First-principles data

Task: estimate the rev-vdW-DF2//r2SCAN+rVV10 result for the reaction [C2H3O2]* + MoOF4 → F* + [C2H3O2]MoOF3 at a full inhibitor layer of acetic acid (bound by AcOH + NH2* → C2H3O2* + NH3; 4.3 per nm²) on amorphous Si₃N₄ surface with 4.3 NH₂ nm⁻² and 4.3 NH nm⁻² (surface cell area 1.16 nm²) (remark: not checked against measurements; a higher saddle may lie on the way; an unconfirmed saddle; its edge-sharing tetrahedra may be unusually reactive; one patch of a glass that a learned potential made; the slab has a lower form).
Answer: E_TS relative to the separated reactants 0.71 eV and activation energy E_a referenced to the adsorbed state 1.78 eV

Task: estimate the hybrid DFT (HSE06) result for a molybdenum atom occupying a hafnium lattice site in monoclinic hafnium oxide (lowest-energy configuration for each charge state) (remark: the supercell may bias an open shell's anisotropy; not checked against measurements).
Answer: ΔE_f (q = 0) at a hydrostatic volume change ΔV/V_0 = -1.5% -58 meV, ΔE_f (q = 0) at a hydrostatic volume change ΔV/V_0 = +1.5% 63 meV, ΔE_form (-2% biaxial strain, (001) plane, q = 0) -107 meV, ΔE_form (+2% biaxial strain, (001) plane, q = 0) 74 meV, change in defect formation energy at -1% strain under uniaxial stress along [100], charge state 0 -9 meV and change in defect formation energy at +1% strain under uniaxial stress along [100], charge state 0 10 meV

Q: What does r2SCAN on an unrelaxed geometry taken from a crystal give for gaseous Ni(C14H23)2 (C14H23 has SMILES CC(C)c1cc(C(C)C)c(C(C)C)[cH-]1) (from the crystal with space group P-1, 1 formula unit per primitive cell)?
A: The energy of the S = 0 state relative to the S = 1 state is 91 kJ/mol.

Q: What does r2SCAN+rVV10 give for the reaction O-MoCl4* + BEt3 → O-MoEtCl3* + BEt2Cl (ligand swap with a co-reactant; following O-H* + MoCl5 → O-MoCl4* + HCl; the grafted Mo is bonded to one O of the surface) on hydroxylated α-cristobalite SiO₂(101) with 4.9 single silanols per nm² (1.63 nm² supercell)?
A: The zero-point energy correction to the activation energy from the adsorbed state is 0.02 eV, the difference in zero-point energy between the transition state and the separated reactants is 0.02 eV, the change in the pre-reaction adsorption energy on including ZPE is 0.01 eV and the ZPE correction to the reaction energy, separated reactants → separated products is -0.02 eV.

Task: estimate the rev-vdW-DF2 result for CH₂OH* dissociation into CH₂* and OH* on Ru(10-11).
Answer: stretched C-O bond length in the TS geometry (bond breaking) 1.86 Å, absolute value of the transition-state imaginary frequency, frozen slab 419 cm⁻¹, total net Bader charge of the adsorbed species in the TS geometry -0.52 e and ZPE(TS) − ZPE(reactant state) -0.10 eV

Task: estimate the rev-vdW-DF2 result for F(ads) on TiN(100), N/Ti-terminated (remark: this method missed its lab check on binding energies).
Answer: Gibbs free energy change on adsorption (harmonic) at 200 °C and 10 Pa -4.50 eV, Gibbs free energy change on adsorption (harmonic) at 300 °C and 10 Pa -4.30 eV and Gibbs free energy change on adsorption (harmonic) at 400 °C and 10 Pa -4.09 eV

Task: estimate the optB88-vdW//rev-vdW-DF2 result for SiH₂ surface species on a TaSi₂(10-12) slab with silicon termination (remark: the same calculation in rev-vdW-DF2 missed its lab check).
Answer: formation energy ΔE_f with respect to gaseous SiH₄ and H₂ -0.65 eV

Q: What does DFT (r2SCAN) give for an In atom (bonded to 5 O; 3.88 Å from the defect) at an O vacancy holding one H (charge +1; as H on metal; the missing O was bonded to 2 In and 1 Zn; nearest metals In at 2.0 Å, In at 2.2 Å, Zn at 2.6 Å, Ga at 3.4 Å and Ga at 3.6 Å) in non-crystalline InGaZnO₄ (remark: such values missed their lab check, which had only other elements; a learned potential made the glass; includes a lasting rearrangement of the glass)?
A: The quadrupole coupling constant C_Q of ¹¹⁵In is 194 MHz and the quadrupolar asymmetry parameter η_Q is 0.79.

Q: What does HSE06-D3(BJ)//r2SCAN+rVV10 give for the reaction O-[C6H11]* + HfCl4 → O-HfCl3* + [C6H11]Cl at a full inhibitor layer of 3-hexyne (bound by hexyne + H* → C6H11*; 2.7 per nm²), less one molecule per cell, on amorphous MoO3 with 4.1 OH per nm² (a model of molybdenum's native oxide) (1.46 nm² cell) (remark: not checked against measurements; a structure isn't fully relaxed; from a constrained structure, not a true saddle; one patch of a glass that a learned potential made)?
A: The E_TS relative to the separated reactants is 1.13 eV and the activation energy E_a referenced to the adsorbed state is 2.20 eV.

Q: What does rev-vdW-DF2 on r2SCAN+rVV10 geometries give for one HF molecule in SiO₂ glass with six Si atoms per OH group (represented by Si₃₆O₇₅H₆) (most stable site in a single supercell, center 2.55 Å from the nearest unperturbed host atom, shortest guest–host distance d(H–O) = 1.59 Å) (remark: not checked against measurements; the glass is a bond-switching model)?
A: The dissolution energy (referenced to the free gas, negative if favorable) is -0.55 eV.

Q: What does DFT (PBEsol) give for a periodically ordered alloy containing 1 B_Si per 32 Si lattice sites in Si (silicon) [Fd-3m] (cell formula Si₃₁B, SG I-43m, charge 0)?
A: The average lattice constant a (per host unit cell) is 5.382 Å.

Task: estimate the optB88-vdW//rev-vdW-DF2 result for the reaction MoH2Cp2* → MoHCp2* + H* on Mo(110) precovered with 4.6 NH per nm² (supercell area of 1.75 nm²) (remark: the same calculation in rev-vdW-DF2 missed its lab check on clean surfaces' barriers; the clean surface's value is doubtful).
Answer: change in transition-state energy from the clean surface, with both energies relative to the gas 0.51 eV

Q: What does B3LYP-D4/C-PCM with 12 explicit outer waters give for aqueous [Hf(C2H5O7P2)(OH)(H2O)3] (pentagonal bipyramidal, singlet, ligand bound by 3 phosphoryl O, protonated at alcohol O and phosphoryl O; ligand, in any protonation state: 1-hydroxyethane-1,1-diphosphonate)?
A: The average Hf–O(phosphoryl) bond length is 2.179 Å, the average Hf–O distance to the hydroxo ligands is 2.038 Å, the mean bond length ⟨Hf–O_w⟩ is 2.218 Å, the count of donated hydrogen bonds to outer-sphere water is 6 and the number of H-bonds accepted by the solute from the outer waters is 7.

Q: What does r2SCAN + T-matrix give for a sulfur atom occupying a carbon lattice site in 3C-silicon carbide (charge state +2) (remark: not checked against measurements; the defect's scattering is probably a little low; a weak resonance can come from the cell's size)?
A: The phonon-scattering resonance frequency f_res is 7.4 THz.

Q: What does r2SCAN+rVV10//rev-vdW-DF2 give for the reaction CoCp2* → Co(cyclo[CCHCHCHCH])(Cp)* + H* on Al/Co-terminated CoAl(110) (remark: this method puts whole depositions too far uphill; the program warned about an electronic state; the energy of spin polarization is rev-vdW-DF2's; the slab's lower magnetic state isn't used)?
A: The reaction energy with each species adsorbed separately is -1.74 eV.

Q: What does DFT (r2SCAN) give for Sr-doped polar orthorhombic Hf₀.₂₅Zr₀.₇₅O₂ (Pca2₁) with Sr on 3.12% of cation sites and charge-compensating vacancies on 1.56% of O sites (zero external stress, random alloy modelled by one Zr₂₄Hf₇SrO₆₃ SQS) (remark: not checked against measurements)?
A: The lattice constant a is 5.288 Å, the lattice constant b is 5.067 Å and the c is 5.112 Å.

Task: estimate the r2SCAN+rVV10 result for OH adsorbed on an amorphous Al₂O₃ surface carrying 7.2 F per nm² (molecular adsorption, coverage 0.90 nm⁻²) (remark: not checked against measurements; one small patch, and a learned potential made the glass; the surface is metastable, as it has a lower form).
Answer: adsorption energy (negative if bound) -2.11 eV

Q: What does transition-state theory on optB88-vdW//r2SCAN+rVV10 give for MoCl5 adsorbed on a full inhibitor layer of acetic acid (bound by AcOH + OH* → C2H3O2* + H2O; 5.6 per nm²), less one molecule per cell, on Cu₂O(100) slab with 5.6 bridge-bonded OH per nm² (native Cu oxide model) (supercell area 1.43 nm², p_gas = 10 Pa) (remark: not checked against measurements; with estimated vibrations)?
A: The log10(equilibrium coverage) of the molecularly adsorbed species at 400 °C, as a fraction of sites and with reactions neglected is -5.7.

Q: What does r2SCAN+rVV10 give for initially clean Pt(111) after adsorption of 7.5 Cl atoms per nm² (0.80 nm² supercell) (remark: from a provisional projection; r2SCAN+rVV10's magnetism here may be an artefact)?
A: The pre-modification mean ICOHP of the Pt-Pt back bonds that survive, at surface Pt that becomes bonded to 1 added Cl is -1.08 eV and the final-state average ICOHP of the unbroken back bonds to Pt of surface Pt atoms having 1 added Cl neighbours is -1.01 eV.

Task: estimate the PBEsol at r2SCAN's lattice result for a nitrogen atom occupying an oxygen lattice site adjacent to a gallium vacancy in β-gallium oxide [C2/m] (charge +4, at a 4-fold site of Ga and a 4-fold site of O, C1 but nearly Cs symmetry, local vibrational mode: the highest of 3, mainly a stretch of O-N) (remark: its lab check passed, but had no case like this).
Answer: harmonic frequency 1394 cm⁻¹

Q: What does r2SCAN+rVV10 with HSE06 band edges + a hydrogenic model with r2SCAN's band mass give for a chlorine atom occupying a selenium lattice site in cadmoselite (cadmium selenide) (remark: spin-orbit coupling matters here, and is left out; this method missed its lab check)?
A: The E(+/0) - E_VBM is 1.57 eV and the E_CBM - E(+/0) is 0.02 eV.

Task: estimate the harmonic transition-state theory on optB88-vdW//rev-vdW-DF2 result for the surface dissociation step Al(CH₂CHCH₂)I* + * → Al(CH₂CHCH₂)* + I* on Al/Rh-terminated RhAl(110) (remark: the same calculation in rev-vdW-DF2 missed its lab check on barriers; DFT didn't follow the whole path).
Answer: log₁₀ of the forward rate constant k_f (s⁻¹) at 200 °C 12.0, log₁₀ of the forward rate constant k_f (s⁻¹) at 300 °C 12.1, log₁₀ of the forward rate constant k_f (s⁻¹) at 400 °C 12.2 and lg(k_rev/s⁻¹) at 300 °C, site-normalised, unit coverages 8.7

Q: What does hybrid DFT (HSE06) give for three-coordinated Si bonded to one Ge, one O and one Si near the interface of HfO₂/SiO₂ on Si₀.₅Ge₀.₅(001) biaxially strained to Si (d = 0.4 Å from interface 4 into Si₀.₅Ge₀.₅, lower Si₀.₅Ge₀.₅(001)/SiO₂ interface) (remark: one site in one model; this method missed its lab check)?
A: The isotropic HFCC (29Si) of the atom with the largest spin population, charge state 0 is -466.3 MHz.

Task: estimate the DFT (PBEsol) result for the fcc Cu(111)/F/fcc Cu(111) junction with 3 F atoms per nm² (layers listed bottom to top, parallel close-packed rows, the two electrodes aligned) (remark: the same calculation in r2SCAN missed its lab check; an idealized interface; the parted faces rebuild).
Answer: separation energy per unit area at the weakest plane 2.46 J m-2

Q: What does r2SCAN-D4//ωB97X-D3(BJ) give for the gas-phase dissociative ionization e⁻ + InMe2 → InMe⁺ + CH3 + 2 e⁻ (remark: not checked against measurements)?
A: The thermochemical onset at 0 K is 8.32 eV.

Task: estimate the HISS result for a palladium atom occupying a gallium lattice site in GaN (gallium nitride) (M_tot = 2 μ_B at q = -1, M_tot = 1 μ_B at q = -2) (remark: such values missed their lab check).
Answer: vertical photoluminescence energy for electron capture at charge -1 0.16 eV, vertical excitation energy from the defect level to the CBM, initial charge state -2 1.37 eV, E_em for hole capture at q = -2 (vertical, if radiative) 2.69 eV and vertical excitation energy from the VBM to the defect level, initial charge state -1 3.90 eV

Task: estimate the r2SCAN+rVV10 result for the reaction Si-N + CH3OH → Si-OCH3 + H-N of one molecule with one Si-N bond in a-SiN:H ([H] = 20 at.%, cell composition Si₄₄N₆₂H₂₆) (for one typical Si–N bond of length 1.74 Å, Si bound to 1 H and 3 N, departing N bound to 3 Si, Si–N–Si angles of 111° and 126° to this bond) (remark: this method missed its lab check on reaction energies; the glass is a bond-switching model; the attacked bond doesn't fully break).
Answer: Δ_rG at 25 °C and gas partial pressures of 1 bar each 2.84 eV, Δ_rG at 400 °C and gas partial pressures of 1 bar each 3.64 eV and Δ_rG at 900 °C and gas partial pressures of 1 bar each 4.66 eV